compound  symmetry  system  method  average volume per atom [A^3/atom]
PdNi3Si4  Pm  -  PBEsol  12.5
Ni4N  P-43m  +1% biaxial strain in the (001) plane  PBEsol  10.3
monoclinic Pt4GeSi3  Pm  -  PBEsol  15.3
Sr2NbTiO6  I4/m  -  SevenNet-0 (machine-learned potential)  12.9
cubic SnV6Ge  Pm-3  under biaxial strain of -3% in the (001) plane  PBE  13.9
cubic TiGe2TaO6  Fm-3m  -  SevenNet-l3i5 (machine-learned potential)  12.4
tetragonal MoCrO6  P4/mmm  -  PBEsol  12.6
trigonal AlGaAs2  P3m1  under biaxial strain of +3.6% in the (0001) plane  GFN1-xTB (tight binding)  24.1